* the gas-phase insertion MoI4 + SiCl2 → Mo(SiCl2I)I3: collision theory for hard spheres 5 Å across (remark: not checked against measurements; no saddle was found, and the real rate may be far lower; may be far slower at low pressure) decadic logarithm of an upper limit on the reaction rate constant in cm³ per molecule per second at 100 °C in the high-pressure limit -9.6, decadic logarithm of an upper limit on the reaction rate constant in cm³ per molecule per second at 200 °C in the high-pressure limit -9.6, decadic logarithm of an upper limit on the reaction rate constant in cm³ per molecule per second at 300 °C in the high-pressure limit -9.5, decadic logarithm of an upper limit on the reaction rate constant in cm³ per molecule per second at 400 °C in the high-pressure limit -9.5
* gaseous Mn(OH)(acac), name: (acetylacetonato)(hydroxo)manganese: ωB97M-V//ωB97X-D3(BJ) cation relaxation energy (E_relaxed − E_neutral geometry) -1.03 eV
* Si2N2O (Cmc21, #36), complex formed by a fluorine-for-oxygen substitution and nitrogen on the oxygen site, charge +1, spin 1/2, about Cs symmetry, nucleus: N with 3 Si at 1.68 to 1.74 Å, 2.64 Å from the atom with the most spin, mean of 2 alike: r2SCAN on HSE06 geometries ¹⁴N nuclear quadrupole coupling constant -1.69 MHz, Voronoi spin population of the atom 0.051 electrons
* amorphous ternary oxide containing indium and gallium in a mole ratio of 1 to 2, O atom (bonded to 3 Ga at 1.90 to 1.93 Å), defect-free, melt-quenched sample 5: LAK on r2SCAN geometries (remark: such values missed their lab check; a learned potential made the glass) ¹⁷O NMR quadrupolar coupling parameter C_Q 3.62 MHz
* amorphous indium gallium zinc oxide with an atomic ratio of In:Ga:Zn = 3:1:1, O atom (bonded to 2 In and 1 Ga at 1.92 to 2.17 Å), defect-free, melt-quenched sample 5: LAK on r2SCAN geometries (remark: such values missed their lab check; a learned potential made the glass) ¹⁷O NMR quadrupolar coupling parameter C_Q 5.60 MHz
* fivefold-coordinated site on the α-AlF3 (01-12) surface, ligand transfer F* + AlCl(CH3)2 → Cl* + AlF(CH3)2, which hands Cl to a top Al atom (originally bonded to 5 F), 1.92 nm^2 surface supercell: RPBE//r2SCAN+rVV10 (remark: not checked against measurements; the ligand ends on another atom) overall reaction energy, separated reactants to separated products 0.21 eV
* aqueous conversion of [Mn(NH3)5(H2O)]³⁺ (octahedral, quintet) to [Mn(NH3)5(H2O)]³⁺ (octahedral, triplet): r2SCAN-D4/SMD//B3LYP-D4 with no outer waters (remark: not checked against measurements) Gibbs energy change under standard-state conditions at 25 °C 48.7 kJ mol⁻¹
* m-ZrO2 (001) slab in vacuum (P21/c, 6 cation layers), 2x1 cell, bare film, Ba-doped at 1 Zr sites with 1 O vacancy, cell area 54 Å², dopants in the 2nd cation layer: r2SCAN on r2SCAN+rVV10 geometries (remark: the same calculation in r2SCAN+rVV10 missed its lab check; includes a lasting rearrangement of the host; the doped film is only metastable with the dopants in the middle) segregation energy of barium relative to its mid-film position, negative means favorable -0.846 eV per Ba
* cubic In2O3, complex formed by a gallium-for-indium substitution and a gallium-for-indium substitution, charge +1, spin 1/2, on the In site with 6 O at a mean 2.18 Å and the In site with 6 O at a mean 2.19 Å, about C1 symmetry, nucleus: In with 6 O at 2.13 to 2.27 Å, 4.78 Å from the atom with the most spin: HSE Voronoi spin population of the atom 0.000 electrons, s-orbital spin population in the atom's PAW sphere -0.001 electrons, d contribution to the site's PAW-sphere spin magnetisation 0.002 electrons
* α-Al2O3(0001) (hydroxylated, bridging OH: 15.3 nm⁻²), band of the bend of OH bonded to two Al and Hf (mixed with the bend of OH bonded to two Al; the higher in wavenumber of 2 such; one mode per cell) at the reacting site before the step O-H* + (O)2HfCl2* → (O)3HfCl* + HCl (earlier: HfCl4 binds at O-H and loses Cl as HCl, then the grafted group loses Cl as HCl to another O-H), supercell cross-section 1.4 nm²: r2SCAN+rVV10 contribution of the assigned motion to the band 67 %
* amorphous In-Ga oxide (In:Ga = 1:1), O atom (of a hydroxyl; neighbours In at 2.11 Å (which has 5 O), In at 2.12 Å (6 O); H at 0.973 Å; 0.97 Å from the defect) at interstitial H (charge +1; as a hydroxyl; nearest metals In at 2.7 Å, In at 2.7 Å, In at 2.8 Å, Ga at 3.0 Å and Ga at 3.4 Å): LAK ΔSCF on r2SCAN geometries (remark: a learned potential made the glass; without the cell's charged background, about 0.2 eV higher per unit of positive charge) O 1s core-level binding energy shift relative to the O average in the defect-free film 1.28 eV
* adsorbed RuCl2(CO)3 on Al/Ru-terminated RuAl(110): detailed balance with unit sticking on optB88-vdW//rev-vdW-DF2 (remark: the same calculation in rev-vdW-DF2 missed its lab check on binding energies) log10 of the desorption rate constant in s⁻¹ at 200 °C -30.0, log10 of the desorption rate constant in s⁻¹ at 300 °C -21.3, log10 of the desorption rate constant in s⁻¹ at 400 °C -15.3
* clean Si(100)-p(2×2) with buckled dimers, surface Si atom (bonded to 3 Si, and to Si of the adsorbate; 0.4 Å below the adsorbate-free surface's top heavy atom) beside reacted SiH2(NHtBu)2 (split into C8H21N2Si (on Si) and H (on Si)), areal coverage of 0.42 per square nanometer: r2SCAN on r2SCAN+rVV10 geometries (remark: other products may be lower) Bader effective charge of silicon in the ground state 0.04 e, Bader atomic charge q(Si) in the core-hole final state, hole charge counted -1.53 e
* one chlorine atom on free-standing monolayer hexagonal BN with a B monovacancy whose 3 surrounding atoms are replaced by O: HSE06-D3(BJ) on r2SCAN+rVV10 geometries (remark: r2SCAN+rVV10 missed the one such barrier measured; bonds of the sheet break open; the atom probably desorbs more easily than it passes; partly strain, at r2SCAN+rVV10's lattice constant) Ea for sheet penetration from the landing site 3.40 eV
* (Zn, Hf) co-doped layered hexagonal AlN with 8.33% Zn and 8.33% Hf on the cation sites, layers held flat, in-plane cell vectors of the wurtzite phase's (0001) plane scaled by +1% biaxial strain, one special quasi-random Al40Zn4Hf4N48 cell: GGA-PBEsol (remark: not checked against measurements) relative energy with respect to the wurtzite film 257.4 meV per formula unit
* β-Si3N4 (0001) with surface densities of 6.0 nm⁻² for NH2 and 6.0 nm⁻² for NH, Sn atom (in a molecule with no bond to the surface; bonded to 4 N) of intact adsorbed Sn(NMe2)4, areal coverage of 0.67 per square nanometer: PBEsol ΔSCF on r2SCAN+rVV10 geometries (remark: not checked against measurements) Sn 3d5/2 binding energy shift with respect to the Sn atom bonded to 4 N in Sn(NMe2)4 vapour -0.42 eV